{"compound": "6H-SiC", "space_group": "P63mc", "system": "Cl substituting for C (site 1 of 3), 1 in 24", "method": "r2SCAN", "remark": "doubtful: the cell, or its vacuum, may be too small for this result", "average of the 4 shortest interatomic distances from the doping site [angstrom]": 2.392}
{"compound": "InGa7P5As3", "space_group": "Cm", "system": "Ge substituting for Ga (site 6 of 7), 7.14% Ge", "method": "r2SCAN", "remark": "doubtful: the k-mesh, or the interpolation on it, may be too coarse", "average of the 4 shortest interatomic distances from the doping site [angstrom]": 2.434}
{"compound": "antifluorite lithia", "system": "Bi_Li, site fraction 1/32", "method": "HSE06", "average of the 4 shortest interatomic distances from the doping site [angstrom]": 2.387, "relative change in volume per atom [%]": 10.46}
{"compound": "alpha-quartz SiO2", "space_group": "P3221", "system": "Na substituting for Si, 1 in 9", "method": "HSE06", "average of the 4 shortest interatomic distances from the doping site [angstrom]": 2.239, "relative change in volume per atom [%]": 4.650}
{"compound": "ordered Cd0.5Zn0.5S0.75Se0.25", "space_group": "R3m", "system": "Sb_Cd (site 1 of 2), site fraction 1/8", "method": "r2SCAN", "remark": "doubtful: the cell's symmetry or starting geometry may have kept it from a lower structure", "average of the 4 shortest interatomic distances from the doping site [angstrom]": 2.712}
{"compound": "Nb2Si3C5", "space_group": "P3m1", "system": "Sb_Si (site 3 of 3), dopant: Sb, 16.7%", "method": "r2SCAN", "average of the 4 shortest interatomic distances from the doping site [angstrom]": 2.413, "relative change in volume per atom [%]": 11.33}
{"compound": "Ru3Sn7", "space_group": "Im-3m", "system": "In_Sn (4-fold site), dopant: In, 3.57%", "method": "r2SCAN", "remark": "doubtful: the k-mesh, or the interpolation on it, may be too coarse", "average of the 4 shortest interatomic distances from the doping site [angstrom]": 2.796, "relative change in volume per atom [%]": 0.274}
{"compound": "scandium dioxide", "space_group": "C2/m", "system": "As_O (next to 4 Sc), site fraction 1/16", "method": "HSE06", "average of the 4 shortest interatomic distances from the doping site [angstrom]": 2.464, "relative change in volume per atom [%]": 7.876}
{"compound": "stannite Cu2HgGeS4", "space_group": "I-42m", "system": "Se substituting for Cu, 1 in 8", "method": "PBEsol", "remark": "doubtful: a label or description may not fit the structure that was computed", "average of the 4 shortest interatomic distances from the doping site [angstrom]": 2.626}
{"compound": "ordered Sn0.1875Ge0.6875Si0.125", "space_group": "P3m1", "system": "Al_Sn (site 1 of 3), site fraction 1/9", "method": "r2SCAN", "remark": "doubtful: the k-mesh, or the interpolation on it, may be too coarse", "average of the 4 shortest interatomic distances from the doping site [angstrom]": 2.448}
{"compound": "Mg2CdZnTe4", "space_group": "I-42m", "system": "In substituting for Cd, 1 in 4", "method": "r2SCAN", "remark": "doubtful: the k-mesh, or the interpolation on it, may be too coarse", "average of the 4 shortest interatomic distances from the doping site [angstrom]": 2.976}
{"compound": "LaCoAs2", "space_group": "C2/m", "system": "Fe_Co, site fraction 1/8", "method": "r2SCAN", "average of the 4 shortest interatomic distances from the doping site [angstrom]": 2.450}